First-principles data

compound  system  method  remark  result
amorphous SiO2 surface with an OH density of 4.1 nm⁻²  etch step (*O)2SiF(OH) + HF(g) + H2O(g) → (*O)2SiF2 + H2O(g) + H2O(g) (HF replacing OH, with H2O as the proton's relay), site with one Si atom initially bonded to one F (1.59 Å) and three O (1.59, 1.61, 1.63 Å), 1.45 nm² surface cell  HSE06-D3(BJ)//r2SCAN+rVV10  r2SCAN+rVV10 missed its lab check on barriers; one patch of a glass that a learned potential made; one site of one small amorphous model; the products lie above the transition state; the reference surface relaxed to a lower form; the saddle covers only part of the step; the surface is metastable, as it has a lower form  barrier height measured from the adsorbed state 0.65 eV; transition-state energy relative to the separated reactants -0.57 eV; maximum energy climb along the path through desorption, from any state to a later one 1.07 eV
hydrogen-passivated silicon (110) surface  reaction GeH2(g) + H* → GeH3* (insertion in a surface bond) at a surface Si atom, 1.25 nm² surface cell  ωB97M-V//r2SCAN+rVV10 with a CCSD(T) cluster correction  not checked against measurements  ΔE‡ (from the adsorbed state) 0.23 eV; transition-state energy relative to the separated reactants -0.46 eV; ΔE‡_rev 1.57 eV